Computed values

HSE06 gives a Zn substitutional on Zr (ZnZr) in monoclinic ZrO2 (P21/c, #14) (charge -1, spin 1/2, about C1 symmetry, nucleus: Zr with 7 O at 2.08 to 2.20 Å, 2.08 Å from the atom with the most spin) (remark: this charge is never the stable one; the isotropic part is numerically unsure by about 3 MHz; the isotropic part lacks core polarization) a principal ⁹¹Zr hyperfine value (smallest in size) of 12.5 MHz, a principal ⁹¹Zr hyperfine value (middle in size) of 13.5 MHz and a principal ⁹¹Zr hyperfine value (largest in size) of 14.2 MHz.
HSE06 predicts that a Sc–Ti defect pair (ScHf–TiHf) in HfZrO4 (Pc, #7) (polar orthorhombic phase, Hf and Zr in alternate (001) planes, charge 0, spin 1/2, about C1 symmetry, nucleus: Zr with 7 O at 2.03 to 2.26 Å, 3.16 Å from the atom with the most spin) (remark: hardly checked against measurements for such a metal; a lower, rearranged state exists; the isotropic part is numerically unsure by about 3 MHz; the isotropic part lacks core polarization) has a principal ⁹¹Zr hyperfine value (smallest in size) of 1.43 MHz, a principal ⁹¹Zr hyperfine value (middle in size) of 2.03 MHz and a principal ⁹¹Zr hyperfine value (largest in size) of 2.10 MHz.